Computed values

LiZn2AlSe4 (No. 82) by r2SCAN => net spin moment 0.0 μ_B/atom
MgNbF6 (R-3) by r2SCAN (remark: the magnetic order is undecided) => net spin moment 0.1 μ_B/atom
Ni5CuGe2 (No. 123) by r2SCAN => net spin moment 0.0 μ_B/atom
Rh6Ir4Pt (No. 12) by r2SCAN => net spin moment 0.0 μ_B/atom
PrAuSi (No. 194) by r2SCAN (remark: 4f moments left out) => net spin moment 0.0 μ_B/atom
Sr2MnSbO6 (No. 87) by r2SCAN+U => net spin moment 0.4 μ_B/atom
HoZrSb (I4/mmm) by r2SCAN+rVV10 (remark: 4f moments left out) => net spin moment 0.0 μ_B/atom
TlCdI3 (Pnma) by r2SCAN+rVV10 => net spin moment 0.0 μ_B/atom